Computed values

## melt-quenched amorphous 46Ta₂O₅·54TiO₂
r2SCAN+rVV10 results
remark: a learned potential made the glass
high-frequency relative permittivity (ε∞): 4.59
static dielectric constant: 21.5

## melt-quenched amorphous Ge₂₀Sb₁₅Te₃₇Se₂₈
r2SCAN+rVV10 results
remark: a learned potential made the glass
high-frequency relative permittivity (ε∞): 12.5
static dielectric constant: 28.1